Computed values

At the ωB97X-D3(BJ) level, gaseous NOI⁺ (doublet, cation of: iodooxonitrogen) shows a ZPVE of 0.170 eV.

According to ωB97X-D3(BJ), gaseous GaMe3(C2H4)⁺ (doublet, cation of: (ethylene)trimethylgallium) has a ZPVE of 4.342 eV.

According to ωB97X-D3(BJ), gaseous SiH2(AsH3)⁺ (doublet, rearranged, cation of: (arsine)dihydridosilicon) has a ZPVE of 1.100 eV, a lowest normal-mode frequency (harmonic) of 100 cm-1 and a harmonic wavenumber of the highest-frequency mode of 2385 cm-1.

At the ωB97X-D3(BJ) level, gaseous GaOCl⁻ (doublet, anion of: chlorooxogallium) shows a ZPVE of 0.074 eV.

At the ωB97X-D3(BJ) level, gaseous SiF3(hfac)⁻ (doublet, anion of: trifluoro(hexafluoroacetylacetonato)silane) shows a ZPVE of 2.067 eV.

At the ωB97X-D3(BJ) level, gaseous InMePh (name: methyl(phenyl)indium) shows a ZPVE of 3.420 eV.

According to ωB97X-D3(BJ), gaseous CdI2⁻ (doublet, anion of: cadmium diiodide) has a ZPVE of 0.021 eV.

According to ωB97X-D3(BJ), gaseous Ge(OH)3⁺ (singlet, cation of: trihydroxogermanium) has a ZPVE of 1.151 eV, a lowest normal-mode frequency (harmonic) of 215 cm-1 and a harmonic wavenumber of the highest-frequency mode of 3800 cm-1.

According to ωB97X-D3(BJ), gaseous PI (name: phosphorus monoiodide) has a ZPVE of 0.025 eV and a harmonic wave number ν̃_harm of 401 cm-1.

According to ωB97X-D3(BJ), gaseous InH2(AsH3) (name: (arsine)dihydridoindium) has a ZPVE of 0.957 eV, a lowest normal-mode frequency (harmonic) of 99 cm-1 and a harmonic wavenumber of the highest-frequency mode of 2330 cm-1.

At the ωB97X-D3(BJ) level, gaseous ReF5⁻ (quartet, anion of: rhenium pentafluoride) shows a ZPVE of 0.266 eV, a lowest normal-mode frequency (harmonic) of 74 cm-1 and a harmonic wavenumber of the highest-frequency mode of 651 cm-1.

At the ωB97X-D3(BJ) level, gaseous BMe(NMe3) (name: methyl(trimethylamine)boron) shows a ZPVE of 4.414 eV.